Computed values

transition-state theory on rev-vdW-DF2//r²SCAN+rVV10 predicts that tetrakis(dimethylamido)hafnium adsorbed on a full inhibitor layer of phenylphosphonic acid (bound by PhPO3H2 + OH* → PC6H5O3* + H* + H2O; 3.3 per nm²), less one molecule per cell, on amorphous HfO₂ film surface with an areal OH density of 6.7/nm² (at a gas pressure of 10 Pa, in a 1.19 nm² simulation cell) (remark: not checked against measurements; one patch of a glass that a learned potential made; with estimated vibrations) has a log10 of the equilibrium fractional coverage by the intact molecule at 250 °C, ignoring reactions of -9.0. transition-state theory on rev-vdW-DF2//r²SCAN+rVV10 predicts that tricarbonyl(trimethylenemethane)ruthenium adsorbed on a full inhibitor layer of (dimethylamino)dimethyl(3,3,3-trifluoropropyl)silane (bound by SiMe2(C2H4CF3)(NMe2) + H* → SiC5H10F3* + C2H7N; 2.1 per nm²), less one molecule per cell, on amorphous SiO₂ film surface with an areal OH density of 4.1/nm² (at a gas pressure of 10 Pa, in a 1.45 nm² simulation cell) (remark: not checked against measurements; one patch of a glass that a learned potential made; the slab has a lower form; with estimated vibrations) has a log10 of the equilibrium fractional coverage by the intact molecule at 250 °C, ignoring reactions of -8.7. transition-state theory on optB88-vdW//r²SCAN+rVV10 gives bis(ethylcyclopentadienyl)ruthenium adsorbed on a full inhibitor layer of ethanethiol (bound by EtSH → C2H5S* + ½ H2; 5.0 per nm²) on clean TiN(100) surface (at a gas pressure of 10 Pa, in a 1.78 nm² simulation cell) (remark: not checked against measurements; with estimated vibrations) a log10 of the equilibrium fractional coverage by the intact molecule at 250 °C, ignoring reactions of -7.5. transition-state theory on rev-vdW-DF2//r²SCAN+rVV10 gives tricarbonyl(trimethylenemethane)ruthenium adsorbed on a full inhibitor layer of aniline (bound by aniline → C6H6N* + ½ H2; 3.7 per nm²) on bare copper(110) (at a gas pressure of 10 Pa, in a 1.08 nm² simulation cell) (remark: not checked against measurements; with estimated vibrations) a log10 of the equilibrium fractional coverage by the intact molecule at 250 °C, ignoring reactions of -9.5. transition-state theory on rev-vdW-DF2//r²SCAN+rVV10 predicts that H2O adsorbed on a full inhibitor layer of trimethylamine (bound by NMe3 → C3H8N* + ½ H2; 3.2 per nm²) on bare ruthenium(0001) (at a gas pressure of 10 Pa, in a 1.57 nm² simulation cell) (remark: r2SCAN+rVV10 missed its lab check on layers' densities and losses; includes a rearrangement of the surface) has a log10 of the equilibrium fractional coverage by the intact molecule at 250 °C, ignoring reactions of -6.2. transition-state theory on ωB97M-V//r²SCAN+rVV10 gives tris(acetylacetonato)rhodium adsorbed on amorphous Si3N4 with 4.3 NH2 and 4.3 NH per nm² (2.33 nm² cell, gas at 10 Pa) (remark: not checked against measurements; one patch of a glass that a learned potential made; the slab has a lower form) a log10 of the equilibrium fractional coverage by the intact molecule at 250 °C, ignoring reactions of -4.9. transition-state theory on rev-vdW-DF2//r²SCAN+rVV10 predicts that dimethylbis(methylcyclopentadienyl)hafnium adsorbed on a full inhibitor layer of acetylacetone (enol) (bound by Hacac → C5H7O2* + ½ H2; 2.7 per nm²), less one molecule per cell, on bare tungsten(110) (at a gas pressure of 10 Pa, in a 1.48 nm² simulation cell) (remark: not checked against measurements; with estimated vibrations) has a log10 of the equilibrium fractional coverage by the intact molecule at 250 °C, ignoring reactions of -1.3. transition-state theory on HSE06-D3(BJ)//r²SCAN+rVV10 gives H2O adsorbed on a full inhibitor layer of butanethiol (bound by BuSH + OH* → C4H9S* + H2O; 4.1 per nm²) on amorphous MoO₃ slab with a surface OH density of 4.1 per nm², modeling the native oxide on molybdenum (at a gas pressure of 10 Pa, in a 1.46 nm² simulation cell) (remark: r2SCAN+rVV10 missed its lab check on layers' densities and losses; one patch of a glass that a learned potential made) a log10 of the equilibrium fractional coverage by the intact molecule at 250 °C, ignoring reactions of -4.7. transition-state theory on HSE06-D3(BJ)//r²SCAN+rVV10 predicts that bis(ethylbenzene)molybdenum adsorbed on bare amorphous Al2O3 (1.11 nm² cell, gas at 10 Pa) (remark: not checked against measurements; crowded by its periodic images; includes a rearrangement of the surface; one patch of a glass that a learned potential made) has a log10 of the equilibrium fractional coverage by the intact molecule at 250 °C, ignoring reactions of 0.0.